DFT results

Within r²SCAN+rVV10, CF3COOH adsorbed on bare Ru(0001) (1.01 nm² cell) is found to have an adsorption energy for molecular (undissociated) adsorption, negative if favorable of -1.41 eV. Within rev-vdW-DF2//r²SCAN+rVV10, MoCl5 adsorbed on a full inhibitor layer of butyltrihydroxysilane (bound by Si(nBu)(OH)3 → SiC4H11O3* + ½ H2; 5.6 per nm²), less one molecule per cell, on clean TiN(100) (1.78 nm² of surface per supercell) (remark: not checked against measurements; the adsorbed precursor is ionized, so this holds only at about one per cell) is found to have an adsorption energy for molecular (undissociated) adsorption, negative if favorable of -1.21 eV. Within rev-vdW-DF2//r²SCAN+rVV10, MoOCl4 adsorbed on a full inhibitor layer of (dimethylamino)trimethylsilane (bound by SiMe3(NMe2) + H* → SiC3H9* + C2H7N; 2.7 per nm²), less one molecule per cell, on amorphous Al2O3 with 7.2 OH per 100 Å² of surface (1.11 nm² of surface per supercell) (remark: not checked against measurements; one patch of a glass that a learned potential made; the slab has a lower form) is found to have an adsorption energy for molecular (undissociated) adsorption, negative if favorable of -0.74 eV. (cyclopentadienyl)tris(dimethylamido)hafnium adsorbed on a full inhibitor layer of methanethiol (bound by MeSH + OH* → CH3S* + H2O; 3.3 per nm²) on amorphous HfO2 with 6.7 OH per 100 Å² of surface (1.19 nm² of surface per supercell) was studied in optB88-vdW//r²SCAN+rVV10 (remark: not checked against measurements; one patch of a glass that a learned potential made), where its adsorption energy for molecular (undissociated) adsorption, negative if favorable equals -1.26 eV. Bis(tert-butylimido)bis(dimethylamido)molybdenum adsorbed on amorphous SiO2 with 4.1 OH per 100 Å² of surface (1.45 nm² of surface per supercell) was studied in optB88-vdW//r²SCAN+rVV10 (remark: not checked against measurements; one patch of a glass that a learned potential made; the slab has a lower form), where its adsorption energy for molecular (undissociated) adsorption, negative if favorable equals -1.60 eV. Within rev-vdW-DF2//r²SCAN+rVV10, thiophene adsorbed on Mo (110), bare (1.12 nm² of surface per supercell) (remark: this method missed its lab check on desorption) is found to have an adsorption energy for molecular (undissociated) adsorption, negative if favorable of -2.63 eV. (cyclopentadienyl)tris(dimethylamido)hafnium adsorbed on a full inhibitor layer of iodoethane (bound by EtI → C2H4* + I* + ½ H2; 2.7 per nm²) on W (110), bare (1.48 nm² of surface per supercell) was studied in rev-vdW-DF2//r²SCAN+rVV10 (remark: not checked against measurements), where its adsorption energy for molecular (undissociated) adsorption, negative if favorable equals -0.65 eV. Within optB88-vdW//r²SCAN+rVV10, tris(dimethylamino)(methyl)silane adsorbed on amorphous Si3N4 with surface densities of 4.3 NH2 and 4.3 NH per nm² (1.16 nm² of surface per supercell) (remark: not checked against measurements; one patch of a glass that a learned potential made; the slab has a lower form) is found to have an adsorption energy for molecular (undissociated) adsorption, negative if favorable of -0.95 eV. Within rev-vdW-DF2//r²SCAN+rVV10, tetrakis(dimethylamido)zirconium adsorbed on Cu (111), bare (0.88 nm² of surface per supercell) (remark: this method missed its lab check on desorption; crowded by its periodic images) is found to have an adsorption energy for molecular (undissociated) adsorption, negative if favorable of -1.43 eV.